First-principles data

(100) layered perovskite distrontium ruthenate surface [I4/mmm], 9.6 Å thick
functional: DFT-PBEsol
near-Fermi-level density of states (DOS, window half-width ≈ 0.2 eV): 0.661 states/eV per atom

AlB2-type niobium diboride [P6/mmm], Fe(Nb), 1 out of 8
functional: DFT-PBEsol
remark: doubtful: this method may have relaxed the cell to another structure than the given one
near-Fermi-level density of states (DOS, window half-width ≈ 0.4 eV): 0.338 states/eV per atom
DOS spin polarization near EF: -2.70 %
net spin magnetisation per cell: 1.673 Bohr magnetons
largest single-site spin moment (m_max): 1.613 Bohr magnetons

MnGaGe [P4/nmm], Pb substituting for Ga, 1 in 8
functional: r2SCAN+rVV10
remark: doubtful
net spin magnetisation per cell: 26.11 Bohr magnetons

ordered GaTe₀.₃₇₅Se₀.₆₂₅ [Cm], atomically thin sheet, thickness of 2 layers
functional: r2SCAN-L
calculated band-gap energy: 1.4 eV